First-principles data

tetragonal Cd2 Se1 Te2 Zn1 (space group No. 119) / PET-MAD-S 1.6 (machine-learned potential) / volume 30.8 Å³/atom
monoclinic ordered Zr0.5Ti0.5Te0.75SeS0.25 (space group No. 6) / r2SCAN+D3(BJ) / volume 25.5 Å³/atom
tetragonal F4 Li1 Lu1 (space group No. 88) / DFT-PBEsol / volume 11.5 Å³/atom
rhombohedral Ag3 Na1 S3 Se1 Zr1 (space group No. 160) / MACE-MPA-0 (machine-learned potential) / volume 26.7 Å³/atom